Computed values

Formula, Case, Method, Remark, Result
gaseous Zr(NH2)2, name: diamidozirconium, B2GP-PLYP-D3(BJ)//ωB97X-D3(BJ), a ground state's spin is unsure, ΔE_elec(triplet − singlet) 0.00 eV
amorphous InGaZnO4 cooled from the melt at 3 K/ps, "O atom (bonded to 1 Ga and 3 Zn; to 1 In, 1 Ga and 2 Zn without the defect; 2.59 Å from the defect) at interstitial H (charge -1; as H on metal; nearest metals In at 1.8 Å, Zn at 1.9 Å, Zn at 2.1 Å, Zn at 2.3 Å and In at 3.2 Å)", LAK on r2SCAN geometries, such values missed their lab check; a learned potential made the glass; usually not the lowest form at this charge; includes a lasting rearrangement of the glass, C_Q(¹⁷O) 2.62 MHz